Computed values

When Sb(0001) deposited on A-type sesquioxide-structured La2O3(0001) is calculated with r²SCAN+rVV10 with HSE06 band edges, the Schottky barrier Φ_n is 3.13 eV.
When a NbPtSi/SiGe(110) stack is calculated with r²SCAN with HSE06 band edges (remark: this method failed its lab check), the Schottky barrier Φ_n is 0.84 eV and the Schottky barrier Φ_p is 0.19 eV.